DFT results

GeMgNi (space group P4/nmm) by r2SCAN => phonon-limited basal-plane resistivity at room temperature 16.40 μΩ·cm, c-axis electron-phonon resistivity at room temperature 19.55 μΩ·cm, electron-phonon mass enhancement parameter λ 0.474, electronic MFP λe (T = 300 K) 5.894 nm
AgCaIn (space group I4/mmm), fixed CaMgIn cell by PBEsol => phonon-limited basal-plane resistivity at room temperature 25.46 μΩ·cm, c-axis electron-phonon resistivity at room temperature 74.75 μΩ·cm, electron-phonon mass enhancement parameter λ 0.705, electronic MFP λe (T = 300 K) 4.478 nm
Al3As2InN2 (space group P3m1) by PBEsol (remark: doubtful) => phonon-limited basal-plane resistivity at room temperature 50.78 μΩ·cm, c-axis electron-phonon resistivity at room temperature 70.80 μΩ·cm, electron-phonon mass enhancement parameter λ 0.163, electronic MFP λe (T = 300 K) 21.87 nm
Pd5Cu (space group P-62m) by r2SCAN => phonon-limited basal-plane resistivity at room temperature 35.63 μΩ·cm, c-axis electron-phonon resistivity at room temperature 43.59 μΩ·cm, electron-phonon mass enhancement parameter λ 0.507, electronic MFP λe (T = 300 K) 3.716 nm
HfRuY4 (space group P4/mmm), fixed Sc4HfRu cell by PBEsol => phonon-limited basal-plane resistivity at room temperature 43.69 μΩ·cm, c-axis electron-phonon resistivity at room temperature 72.08 μΩ·cm, electron-phonon mass enhancement parameter λ 0.921, electronic MFP λe (T = 300 K) 2.498 nm
Ag5Sn (space group R32), on the lattice of Pd5Sn by r2SCAN => phonon-limited basal-plane resistivity at room temperature 6.029 μΩ·cm, c-axis electron-phonon resistivity at room temperature 6.009 μΩ·cm, electron-phonon mass enhancement parameter λ 0.219, electronic MFP λe (T = 300 K) 23.82 nm
Al4Ga3Sr2Zn (space group P-4m2) by r2SCAN => phonon-limited basal-plane resistivity at room temperature 15.84 μΩ·cm, c-axis electron-phonon resistivity at room temperature 139.9 μΩ·cm, electron-phonon mass enhancement parameter λ 0.322, electronic MFP λe (T = 300 K) 11.78 nm
beta-CNb2 by r2SCAN => phonon-limited basal-plane resistivity at room temperature 42.58 μΩ·cm, c-axis electron-phonon resistivity at room temperature 30.39 μΩ·cm, electron-phonon mass enhancement parameter λ 0.337, electronic MFP λe (T = 300 K) 5.702 nm [experimental value: CNb2 (hcp, P63/mmc): resistivity 65 μΩ cm (298 K)]
Cu3Te2 (space group P4mm) by r2SCAN => phonon-limited basal-plane resistivity at room temperature 27.32 μΩ·cm, c-axis electron-phonon resistivity at room temperature 44.52 μΩ·cm, electron-phonon mass enhancement parameter λ 0.317, electronic MFP λe (T = 300 K) 6.862 nm
MoTa3W2 (space group P4/mmm) by r2SCAN => phonon-limited basal-plane resistivity at room temperature 6.562 μΩ·cm, c-axis electron-phonon resistivity at room temperature 8.095 μΩ·cm, electron-phonon mass enhancement parameter λ 0.424, electronic MFP λe (T = 300 K) 11.22 nm
Al2SiSnSr (space group P3m1) by r2SCAN (remark: doubtful) => phonon-limited basal-plane resistivity at room temperature 66.41 μΩ·cm, c-axis electron-phonon resistivity at room temperature 303.4 μΩ·cm, electron-phonon mass enhancement parameter λ 0.316, electronic MFP λe (T = 300 K) 7.204 nm
Au5In (space group R32) by r2SCAN => phonon-limited basal-plane resistivity at room temperature 9.804 μΩ·cm, c-axis electron-phonon resistivity at room temperature 9.760 μΩ·cm, electron-phonon mass enhancement parameter λ 0.480, electronic MFP λe (T = 300 K) 11.35 nm
ordered Zr0.5Hf0.5N (space group R-3m) by PBEsol => phonon-limited basal-plane resistivity at room temperature 12.11 μΩ·cm, c-axis electron-phonon resistivity at room temperature 14.18 μΩ·cm, electron-phonon mass enhancement parameter λ 0.681, electronic MFP λe (T = 300 K) 5.905 nm
HfZr3Nb2N6 (space group P-6m2) by r2SCAN => phonon-limited basal-plane resistivity at room temperature 87.65 μΩ·cm, c-axis electron-phonon resistivity at room temperature 31.53 μΩ·cm, electron-phonon mass enhancement parameter λ 0.562, electronic MFP λe (T = 300 K) 3.408 nm
ThCr2Si2-type Co2ScSi2 by r2SCAN => phonon-limited basal-plane resistivity at room temperature 18.92 μΩ·cm, c-axis electron-phonon resistivity at room temperature 9.098 μΩ·cm, electron-phonon mass enhancement parameter λ 0.201, electronic MFP λe (T = 300 K) 11.03 nm
AlPt6Ti (space group P4/mmm) by r2SCAN => phonon-limited basal-plane resistivity at room temperature 31.36 μΩ·cm, c-axis electron-phonon resistivity at room temperature 29.95 μΩ·cm, electron-phonon mass enhancement parameter λ 0.279, electronic MFP λe (T = 300 K) 6.457 nm
ZrW2N3 (space group R32) by r2SCAN => phonon-limited basal-plane resistivity at room temperature 42.26 μΩ·cm, c-axis electron-phonon resistivity at room temperature 67.22 μΩ·cm, electron-phonon mass enhancement parameter λ 0.791, electronic MFP λe (T = 300 K) 3.035 nm
TaAgAl (space group I4mm) by r2SCAN => phonon-limited basal-plane resistivity at room temperature 22.54 μΩ·cm, c-axis electron-phonon resistivity at room temperature 57.44 μΩ·cm, electron-phonon mass enhancement parameter λ 0.543, electronic MFP λe (T = 300 K) 7.658 nm
C2TaV3Zn2 (space group P3m1) by r2SCAN (remark: doubtful) => phonon-limited basal-plane resistivity at room temperature 109.3 μΩ·cm, c-axis electron-phonon resistivity at room temperature 131.7 μΩ·cm, electron-phonon mass enhancement parameter λ 0.663, electronic MFP λe (T = 300 K) 4.095 nm
AgW4 (space group I4/mmm) by r2SCAN => phonon-limited basal-plane resistivity at room temperature 106.2 μΩ·cm, c-axis electron-phonon resistivity at room temperature 71.94 μΩ·cm, electron-phonon mass enhancement parameter λ 1.390, electronic MFP λe (T = 300 K) 2.101 nm
N2Zr3 (space group R-3c) by PBEsol => phonon-limited basal-plane resistivity at room temperature 44.59 μΩ·cm, c-axis electron-phonon resistivity at room temperature 24.42 μΩ·cm, electron-phonon mass enhancement parameter λ 0.306, electronic MFP λe (T = 300 K) 6.202 nm
Al3NiY3Zn2 (space group P-62m) by r2SCAN => phonon-limited basal-plane resistivity at room temperature 61.24 μΩ·cm, c-axis electron-phonon resistivity at room temperature 35.89 μΩ·cm, electron-phonon mass enhancement parameter λ 0.472, electronic MFP λe (T = 300 K) 4.477 nm
ZrNi4Ag (space group F-43m), +2.4% biaxial strain in the (001) plane by r2SCAN => phonon-limited basal-plane resistivity at room temperature 13.93 μΩ·cm, c-axis electron-phonon resistivity at room temperature 12.77 μΩ·cm, electron-phonon mass enhancement parameter λ 0.144, electronic MFP λe (T = 300 K) 9.687 nm
LaCuGa2Al4 (space group P4/mmm) by r2SCAN => phonon-limited basal-plane resistivity at room temperature 19.54 μΩ·cm, c-axis electron-phonon resistivity at room temperature 27.84 μΩ·cm, electron-phonon mass enhancement parameter λ 0.285, electronic MFP λe (T = 300 K) 12.05 nm
CaMg3 (space group P6_3/mmc), fixed Mg3Y cell by r2SCAN => phonon-limited basal-plane resistivity at room temperature 10.95 μΩ·cm, c-axis electron-phonon resistivity at room temperature 13.55 μΩ·cm, electron-phonon mass enhancement parameter λ 0.272, electronic MFP λe (T = 300 K) 12.21 nm
GeSc2Te (space group R-3m) by r2SCAN (remark: doubtful) => phonon-limited basal-plane resistivity at room temperature 25.24 μΩ·cm, c-axis electron-phonon resistivity at room temperature 26.75 μΩ·cm, electron-phonon mass enhancement parameter λ 0.101, electronic MFP λe (T = 300 K) 23.64 nm
CaCuSi3 (space group I4mm), on the lattice of CaPtSi3 by PBEsol => phonon-limited basal-plane resistivity at room temperature 11.48 μΩ·cm, c-axis electron-phonon resistivity at room temperature 49.34 μΩ·cm, electron-phonon mass enhancement parameter λ 0.402, electronic MFP λe (T = 300 K) 11.86 nm
Pt (space group Fm-3m), uniaxial [001] strain of +1% by PBEsol => phonon-limited basal-plane resistivity at room temperature 7.912 μΩ·cm, c-axis electron-phonon resistivity at room temperature 7.780 μΩ·cm, electron-phonon mass enhancement parameter λ 0.537, electronic MFP λe (T = 300 K) 5.886 nm [experimental value: unstrained Pt (Fm-3m): resistivity 10.6 μΩ cm (wire), resistivity 9.8 μΩ cm (293 K, conductivity), electron–phonon coupling constant 0.6 (empirical, from tunnelling, Tc and specific heat)]
PYZn (space group P-6m2) by PBEsol (remark: doubtful) => phonon-limited basal-plane resistivity at room temperature 41.25 μΩ·cm, c-axis electron-phonon resistivity at room temperature 52.31 μΩ·cm, electron-phonon mass enhancement parameter λ 0.174, electronic MFP λe (T = 300 K) 18.57 nm
CoPtSi4 (space group P4/mmm) by r2SCAN => phonon-limited basal-plane resistivity at room temperature 12.86 μΩ·cm, c-axis electron-phonon resistivity at room temperature 18.78 μΩ·cm, electron-phonon mass enhancement parameter λ 0.353, electronic MFP λe (T = 300 K) 12.52 nm
Ti5W3 (space group P4/mmm) by PBEsol (remark: doubtful) => phonon-limited basal-plane resistivity at room temperature 60.78 μΩ·cm, c-axis electron-phonon resistivity at room temperature 160.2 μΩ·cm, electron-phonon mass enhancement parameter λ 1.959, electronic MFP λe (T = 300 K) 1.001 nm
HfN2Nb (space group P-6m2), superlattice period 1 + 1 by PBEsol => phonon-limited basal-plane resistivity at room temperature 32.67 μΩ·cm, c-axis electron-phonon resistivity at room temperature 15.38 μΩ·cm, electron-phonon mass enhancement parameter λ 0.440, electronic MFP λe (T = 300 K) 6.081 nm